Compound	Symmetry	System	measured	Functional	Result
Ba4Zn3HgAs4	P1	-	-	PBEsol	effective mass of electrons 0.49 mₑ
lanthanum nickel germanide (LaNi2Ge2)	I4/mmm	-	-	HSE12	frequency of the lowest Γ-point optical mode (negative values denote imaginary frequencies) 34.29 cm⁻¹
face-centered cubic Ag	-	(110) in-plane biaxial strain of +1.5%	unstrained Ag (Fm-3m): band gap 0 eV (a metal, no gap)	HSE06	calculated band gap Eg 0.0 eV
In4BSb5	Imm2	(001) in-plane biaxial strain of -0.5%	-	HSE06	ΔE vs. the undeformed cell 0.379 meV per atom; avg. in-plane stress (+ = tension) -0.395 GPa
intermetallic RuCo2Ni2	R-3m	(0001) in-plane biaxial strain of -0.8%	-	r2SCAN	out-of-plane strain ε⊥ for the (0001) orientation 0.479 %
Al3VO4Cl4	Fmm2	in the Sc3VO4Cl4 lattice	-	r2SCAN+D3(BJ)	largest local spin magnetic moment μ_spin 1.682 Bohr magnetons
copper indium germanide (CuInGe)	F-43m	-	-	PBEsol	elastic modulus C44 3.43 GPa; ν_VRH 0.483; longitudinal sound velocity vl (polycrystalline) 3.229 km/s; transverse wave speed cT in a polycrystalline solid 0.578 km/s; Debye characteristic temperature from elastic data 73.00 K
manganese iridium germanide (Mn2IrGe)	P4/mmm	-	-	HSE03	calculated band gap Eg 0.0 eV